We ran r²SCAN+rVV10 on Pca2₁ HfO2 with 6.25% La on cation sites, compensated by vacancies on 1.56% of O sites ((111)-oriented film at -3% biaxial strain, single Hf30La2O63 special quasirandom structure) and found that its mean net Bader charge of La is 2.13 e and its mean net Bader charge of Hf is 2.71 e. When polar orthorhombic HfO2 (space group Pca2_1) with 3.12% of the cations replaced by La and 3.12% by V (zero stress, one Hf30LaVO64 special quasirandom structure (SQS)) is calculated with r²SCAN+rVV10, the mean net Bader charge of La is 2.15 e, the mean net Bader charge of Hf is 2.73 e, the mean net Bader charge of V is 2.36 e and the mean net Bader charge of O is -1.35 e.